r2SCAN run on RbCuHgF6 [F-43m] finished: Js = 0.00 T